With r2SCAN, we obtain for a Zn atom occupying a Ge lattice site (Zn(Ge)) in V6SnGe (No. 200) (1 in 4) a near-Fermi-level density of states (DOS, window half-width ≈ 0.4 eV) of 1.256 states/eV per atom.
Calculations on a neutral Rh vacancy defect (v(Rh)) in SrRhGa6 (No. 123) (32-atom cell) with PBEsol yield a near-Fermi-level density of states (DOS, window half-width ≈ 0.4 eV) of 0.335 states/eV per atom.
With PBEsol, we obtain for an Ag atom occupying a Cu lattice site (Ag(Cu)) (3-fold site) in Ca2LaCu4Si4 (No. 12) (1 in 12) a near-Fermi-level density of states (DOS, window half-width ≈ 0.4 eV) of 0.457 states/eV per atom.
With HSE06, we obtain for a N atom occupying a C lattice site (N(C)) (next to 6 Zr) in HfZr3C4 (No. 166) (1 in 16) a near-Fermi-level density of states (DOS, window half-width ≈ 0.4 eV) of 0.109 states/eV per atom.
With mBEEF, we obtain for Ti3Cr2Si3 (No. 193) (remark: doubtful: the average over energy may be far from the value at the Fermi level itself, and can even change the other way) a near-Fermi-level density of states (DOS, window half-width ≈ 0.4 eV) of 0.686 states/eV per atom.
Calculations on TiNb5 (No. 12) with r2SCAN yield a near-Fermi-level density of states (DOS, window half-width ≈ 0.4 eV) of 1.409 states/eV per atom.
With PBEsol, we obtain for Fe2Pt9Zn (No. 123) a near-Fermi-level density of states (DOS, window half-width ≈ 0.4 eV) of 0.906 states/eV per atom, a degree of spin polarisation around E_F of -21.05 % and a highest spin moment of any atom of 3.250 Bohr magnetons.
Calculations on a neutral Nb-on-Hf antisite defect (Nb(Hf)) (site 2 of 3) in Hf3Ta2NbN6 (No. 156) (48-atom cell) with r2SCAN+SOC yield a near-Fermi-level density of states (DOS, window half-width ≈ 0.4 eV) of 0.282 states/eV per atom.
Calculations on neutral interstitial Si (Si(i)) in YAg2Si2 (No. 139) (25-atom cell) with PBEsol yield a near-Fermi-level density of states (DOS, window half-width ≈ 0.4 eV) of 0.244 states/eV per atom.
With optB88-vdW, we obtain for a Na atom occupying a Sr lattice site (Na(Sr)) in SrCa2ZnN (No. 47) (1 in 6) a near-Fermi-level density of states (DOS, window half-width ≈ 0.4 eV) of 0.686 states/eV per atom.
Calculations on TiCo6Al (No. 123) with optPBE-vdW yield a near-Fermi-level density of states (DOS, window half-width ≈ 0.4 eV) of 1.348 states/eV per atom, a degree of spin polarisation around E_F of -52.26 % and a highest spin moment of any atom of 1.323 Bohr magnetons.
Calculations on ZrPtSi2 (No. 63) with HSE06 yield a near-Fermi-level density of states (DOS, window half-width ≈ 0.4 eV) of 0.189 states/eV per atom.
Calculations on a Sb atom occupying a Si lattice site (Sb(Si)) (next to 5 Si, 4 Ta and 1 W) in TaWSi4 (No. 12) (1 in 24) with HSE06 yield a near-Fermi-level density of states (DOS, window half-width ≈ 0.4 eV) of 0.199 states/eV per atom.
Calculations on a neutral C-on-Si antisite defect (C(Si)) (site 1 of 6) in GeSi6C6Sn (No. 8) (28-atom cell) with r2SCAN yield a near-Fermi-level density of states (DOS, window half-width ≈ 0.4 eV) of 0.078 states/eV per atom.
With HSEsol, we obtain for a Hf atom occupying a Ti lattice site (Hf(Ti)) (next to 8 Ir and 4 Ti) in Ti5MnIr6 (No. 10) (1 in 10) (remark: not the ground state) a near-Fermi-level density of states (DOS, window half-width ≈ 0.4 eV) of 0.322 states/eV per atom, a degree of spin polarisation around E_F of -1.55 %, a M_tot per cell of 9.916 Bohr magnetons and a highest spin moment of any atom of 4.265 Bohr magnetons.
With HSEsol, we obtain for a Zr atom occupying an Y lattice site (Zr(Y)) in B2 YIn (No. 221) (1 in 16) a near-Fermi-level density of states (DOS, window half-width ≈ 0.4 eV) of 0.484 states/eV per atom.
Calculations on Ni5Al (No. 59) with LDA yield a near-Fermi-level density of states (DOS, window half-width ≈ 0.4 eV) of 1.421 states/eV per atom, a degree of spin polarisation around E_F of -17.33 % and a highest spin moment of any atom of 0.194 Bohr magnetons.
Calculations on a neutral Ag-on-Cu antisite defect (Ag(Cu)) (14-fold site) in Ag2Cu3Al8 (No. 65) (26-atom cell) with HSE06 yield a near-Fermi-level density of states (DOS, window half-width ≈ 0.4 eV) of 0.217 states/eV per atom.
With HSE06, we obtain for an Al atom occupying a Ge lattice site (Al(Ge)) in BaRh3Ge2 (No. 191) (1 in 12) a near-Fermi-level density of states (DOS, window half-width ≈ 0.4 eV) of 0.288 states/eV per atom.
Calculations on Ni3Pt4In (Pmmm) with r2SCAN+rVV10 yield a near-Fermi-level density of states (DOS, window half-width ≈ 0.4 eV) of 0.828 states/eV per atom, a degree of spin polarisation around E_F of -56.71 % and a highest spin moment of any atom of 0.994 Bohr magnetons.
Calculations on MgLaPd2Ga (I-4m2) with SG4 yield a near-Fermi-level density of states (DOS, window half-width ≈ 0.4 eV) of 0.584 states/eV per atom.
Calculations on a Se atom occupying a Cl lattice site (Se(Cl)) in Rb2AgBr3Cl (No. 38) (25% Se) with optB86b-vdW yield a near-Fermi-level density of states (DOS, window half-width ≈ 0.4 eV) of 0.419 states/eV per atom.
As measured, MnPt3 (Pm-3m) has an ordered moment of 3.6 μB (Cu3Au type, for Mn, 77 K, neutron diffraction and magnetization). With LDA, we obtain for Cu3Au-type MnPt3 a near-Fermi-level density of states (DOS, window half-width ≈ 0.4 eV) of 0.910 states/eV per atom, a degree of spin polarisation around E_F of 39.04 % and a highest spin moment of any atom of 3.610 Bohr magnetons.
Calculations on a Sr atom occupying a Nb lattice site (Sr(Nb)) in Nb2C (No. 164) (1 in 18) with LDA yield a near-Fermi-level density of states (DOS, window half-width ≈ 0.4 eV) of 0.602 states/eV per atom.